Calculated properties

Calculations on Y2Si2O7 [Fd-3m] with r²SCAN yield a ρ of 5.17 g/cm3, a formation energy with respect to competing phases of 152 meV per atom and a cohesive energy of the solid of 6.76 eV atom⁻¹. In experiments on Y2Si2O7 (keiviite, monoclinic, thortveitite group, C2/m), the density is 4.05 g/cm³.

With r2SCAN+rVV10, we obtain for Cs2Zn3Se4 [Ibam] a ρ of 5.12 g/cm3, a formation energy with respect to competing phases of -42 meV per atom and a cohesive energy of the solid of 3.04 eV atom⁻¹.

With rev-vdW-DF2, we obtain for NaSb4I12Br7Cl24 [P1] a ρ of 3.59 g/cm3.

With r²SCAN, we obtain for HoRh2P2 [I4/mmm] a ρ of 9.17 g/cm3, a formation energy with respect to competing phases of 68 meV per atom and a DOS at E_F of 0.42 per eV per atom.

Calculations on ZnZrSe2S [P-3m1] with r²SCAN yield a ρ of 4.65 g/cm3, a formation energy with respect to competing phases of 79 meV per atom and a cohesive energy of the solid of 4.30 eV atom⁻¹.

Calculations on Hf16Ti6IrAsO48 [Cmmm] with r²SCAN yield a ρ of 8.17 g/cm3, a formation energy with respect to competing phases of 73 meV per atom and a cohesive energy of the solid of 7.23 eV atom⁻¹.

With r²SCAN, we obtain for RbAcSiO4 [Pnma] a ρ of 6.33 g/cm3, a formation energy with respect to competing phases of -53 meV per atom and a cohesive energy of the solid of 6.08 eV atom⁻¹.

Calculations on Ti2NbCd2N2 [R3m] with r²SCAN yield a ρ of 7.51 g/cm3, a formation energy with respect to competing phases of 88 meV per atom, a cohesive energy of the solid of 4.96 eV atom⁻¹ and a DOS at E_F of 0.63 per eV per atom.

With r²SCAN, we obtain for Zr3Sn [Cmcm] (spin polarization neglected) a ρ of 7.16 g/cm3, a cohesive energy of the solid of 5.45 eV atom⁻¹ and a DOS at E_F of 0.884 per eV per atom.

Calculations on TaAgAu [P4/nmm] with r²SCAN yield a ρ of 15.32 g/cm3, a formation energy with respect to competing phases of 136 meV per atom, a cohesive energy of the solid of 4.74 eV atom⁻¹ and a DOS at E_F of 0.66 per eV per atom.

Calculations on Be27TeS26 [F-43m] with r²SCAN yield a ρ of 2.51 g/cm3, a formation energy with respect to competing phases of 17 meV per atom and a cohesive energy of the solid of 4.53 eV atom⁻¹.

Calculations on VWTe4 [Pmn21] with r2SCAN+rVV10 yield a ρ of 8.26 g/cm3, a formation energy with respect to competing phases of 95 meV per atom, a cohesive energy of the solid of 4.13 eV atom⁻¹ and a DOS at E_F of 0.30 per eV per atom.

Calculations on Cd2Si2AsP3 [C2] with r²SCAN yield a ρ of 4.26 g/cm3, a formation energy with respect to competing phases of 3 meV per atom and a cohesive energy of the solid of 3.33 eV atom⁻¹.

Calculations on NiZnSi [Pnma] with r²SCAN yield a ρ of 6.37 g/cm3, a formation energy with respect to competing phases of 61 meV per atom, a cohesive energy of the solid of 3.88 eV atom⁻¹ and a DOS at E_F of 0.38 per eV per atom.

Calculations on Ni2RuTaRe2O11F [Amm2] with r²SCAN yield a ρ of 8.23 g/cm3, a formation energy with respect to competing phases of 35 meV per atom, a cohesive energy of the solid of 5.78 eV atom⁻¹ and a DOS at E_F of 0.12 per eV per atom.

With r²SCAN, we obtain for Pb2YSbO6 [P2/c] a ρ of 8.29 g/cm3 and a cohesive energy of the solid of 4.97 eV atom⁻¹.

With r²SCAN, we obtain for MnPt4Al3 [I4/mmm] a ρ of 13.15 g/cm3, a formation energy with respect to competing phases of 79 meV per atom, a cohesive energy of the solid of 5.53 eV atom⁻¹ and a DOS at E_F of 0.37 per eV per atom.

Calculations on TaPtAl [F-43m] with r²SCAN yield a ρ of 12.21 g/cm3, a formation energy with respect to competing phases of 27 meV per atom and a cohesive energy of the solid of 6.50 eV atom⁻¹.

With r2SCAN+rVV10, we obtain for Ni7Ga16TeS32 [C2/m] a ρ of 4.00 g/cm3 and a cohesive energy of the solid of 3.96 eV atom⁻¹.

With r²SCAN, we obtain for YNi7O12 [Im-3] a ρ of 6.29 g/cm3, a cohesive energy of the solid of 4.93 eV atom⁻¹ and a DOS at E_F of 0.16 per eV per atom.

With r²SCAN, we obtain for Re4RuC3 [P-6m2] a ρ of 16.50 g/cm3, a formation energy with respect to competing phases of 158 meV per atom, a cohesive energy of the solid of 7.33 eV atom⁻¹ and a DOS at E_F of 0.27 per eV per atom.

With r²SCAN, we obtain for iridium(IV) sulfide [P-1] a ρ of 7.78 g/cm3, a formation energy with respect to competing phases of 111 meV per atom, a cohesive energy of the solid of 4.75 eV atom⁻¹ and a DOS at E_F of 0.34 per eV per atom. Experimentally, IrS2 (Pnma) has a density of 8.43 g/cm³ (298 K) and a cohesive energy of 4.77 eV per atom.

Calculations on Mg9Ge2S8 [R3m] with r²SCAN yield a ρ of 2.38 g/cm3, a formation energy with respect to competing phases of 71 meV per atom and a cohesive energy of the solid of 3.83 eV atom⁻¹.

Calculations on K4Mo14N21 [P-6] with r²SCAN yield a ρ of 6.13 g/cm3, a formation energy with respect to competing phases of 49 meV per atom, a cohesive energy of the solid of 5.21 eV atom⁻¹ and a DOS at E_F of 0.32 per eV per atom.

Calculations on bismuth(III) oxide [R3] with r²SCAN yield a ρ of 8.58 g/cm3 and a cohesive energy of the solid of 3.86 eV atom⁻¹. When Bi2O3 (P21/c) is measured, the cohesive energy is 1735.6 kJ/mol (298.15 K, enthalpy of atomisation at 298 K). When Bi2O3 (α (bismite), P21/c) is measured, the density is 9.371 g/cm³ (X-ray).

Calculations on CeBN2 [P-1] with r²SCAN yield a ρ of 6.06 g/cm3, a formation energy with respect to competing phases of 8 meV per atom and a cohesive energy of the solid of 6.47 eV atom⁻¹.

With r²SCAN, we obtain for LuMgCu4 [F-43m] a ρ of 8.45 g/cm3, a formation energy with respect to competing phases of -33 meV per atom, a cohesive energy of the solid of 3.84 eV atom⁻¹ and a DOS at E_F of 0.41 per eV per atom.

Calculations on Fe9GaGe2 [P4/mmm] with r²SCAN yield a ρ of 8.15 g/cm3, a formation energy with respect to competing phases of 1 meV per atom, a cohesive energy of the solid of 4.47 eV atom⁻¹ and a DOS at E_F of 0.43 per eV per atom.

With r²SCAN, we obtain for Zr2Al3C4 [P63/mmc] a ρ of 4.79 g/cm3, a formation energy with respect to competing phases of -8 meV per atom, a cohesive energy of the solid of 6.45 eV atom⁻¹ and a DOS at E_F of 0.10 per eV per atom. As measured, Zr2Al3C4 (P63mc) has a density of 4.73 g/cm³ (ceramic).

With r²SCAN, we obtain for CuTaO3 [R-3c] a ρ of 8.83 g/cm3, a formation energy with respect to competing phases of 84 meV per atom and a cohesive energy of the solid of 6.31 eV atom⁻¹.

With r2SCAN+rVV10, we obtain for Ba11Sb4Te5 [Cc] a ρ of 5.21 g/cm3, a formation energy with respect to competing phases of 56 meV per atom and a cohesive energy of the solid of 4.09 eV atom⁻¹.

With PBEsol, we obtain for Ti4MoB2HSe [I4/mcm] a ρ of 6.27 g/cm3 and a DOS at E_F of 0.28 per eV per atom.